DFT results

compound & symmetry & theory & spectral reflectance R(λ) at 450 nm [%] & spectral reflectance R(λ) at 550 nm [%] & spectral reflectance R(λ) at 633 nm [%] & spectral reflectance R(λ) at 650 nm [%] \\
\hline
Hf3Rh4 & R-3 & r²SCAN & 45 & 46 & 52 & 52 \\